Simulation summary

| Compound | Symmetry | Functional | Result |
|---|---|---|---|
| TlBa<sub>2</sub>Sr<sub>2</sub>V<sub>3</sub>O<sub>12</sub> | #142 | r2SCAN meta-GGA | theoretical density 5.03 g/cm³; ΔE vs. competing phases 53 meV atom⁻¹; atomisation energy per atom 5.79 eV atom⁻¹ |
| CaGaTiN<sub>3</sub> | #9 | r2SCAN meta-GGA | theoretical density 4.10 g/cm³; ΔE vs. competing phases 51 meV atom⁻¹; atomisation energy per atom 5.26 eV atom⁻¹ |
| Ba5B4O10F2 | C2/c | r2SCAN meta-GGA | theoretical density 4.87 g/cm³; ΔE vs. competing phases 0 meV atom⁻¹; atomisation energy per atom 6.26 eV atom⁻¹ |
| Li<sub>3</sub>Y<sub>4</sub>MgSn<sub>4</sub>Bi<sub>4</sub> | #38 | r2SCAN+rVV10 | theoretical density 6.86 g/cm³; ΔE vs. competing phases 125 meV atom⁻¹; atomisation energy per atom 3.64 eV atom⁻¹; DOS at E<sub>F</sub> 0.40 per eV per atom |